{"compound": "bare Ru(0001) slab", "system": "reaction Ru(EtCp)(dmpd) → C14H19Ru* + H* (by C-H scission; Ru(EtCp)(dmpd) = (2,4-dimethylpentadienyl)(ethylcyclopentadienyl)ruthenium) at a full inhibitor layer of (dimethylamino)trimethylsilane (bound by SiMe3(NMe2) → SiC5H14N* + ½ H2; 1.9 per nm²), less one molecule per cell,, cell footprint 1.57 nm²", "method": "r2SCAN+rVV10", "remark": "not checked against measurements", "reaction energy (from the separated reactants to the adsorbed products) [eV]": -2.27}
{"compound": "the reaction MoOI* → MoO* + I* on Mo(110)", "method": "RPBE//rev-vdW-DF2", "remark": "this method puts whole depositions too far uphill", "reaction energy (each species adsorbed separately) [eV]": 0.22}